{"formula": "InPN2", "case": "atomically thin sheet, bilayer, 0° twist, N atop In", "xc": "PBE+D3", "electronic density of states near the Fermi level (within about 0.2 eV) [states/eV per atom]": 0.216}
{"formula": "NbOS", "case": "atomically thin sheet", "xc": "PBE+D3(BJ)", "electronic density of states near the Fermi level (within about 0.2 eV) [states/eV per atom]": 1.199}
{"formula": "HfSTe", "case": "sheet, two layers, parallel, Te over Hf", "xc": "PBE+D3(BJ)", "electronic density of states near the Fermi level (within about 0.2 eV) [states/eV per atom]": 0.215, "bilayer binding energy [J/m²]": 0.378}
{"formula": "NbS2", "case": "sheet, two layers, parallel, S over S", "xc": "LDA", "electronic density of states near the Fermi level (within about 0.2 eV) [states/eV per atom]": 0.823, "bilayer binding energy [J/m²]": 0.163}
{"formula": "B2S2Te", "case": "atomically thin sheet", "xc": "PBE+D3(BJ)", "electronic density of states near the Fermi level (within about 0.2 eV) [states/eV per atom]": 0.328}
{"formula": "IrO2", "case": "sheet, two layers, turned 180°, O over O", "xc": "LDA (VWN)", "electronic density of states near the Fermi level (within about 0.2 eV) [states/eV per atom]": 0.820}
{"formula": "GeSb2Se4", "case": "sheet, two layers, parallel, Se over a deeper Se", "xc": "LDA", "electronic density of states near the Fermi level (within about 0.2 eV) [states/eV per atom]": 0.122}
{"formula": "FeBr2", "case": "atomically thin sheet, untwisted bilayer, Br over a subsurface Br site of the other layer", "xc": "r2SCAN+rVV10", "electronic density of states near the Fermi level (within about 0.2 eV) [states/eV per atom]": 0.837, "near-EF spin polarization [%]": -100, "largest single-site spin moment (m_max) [μ_B]": 3.579, "bilayer binding energy [J/m²]": 0.209}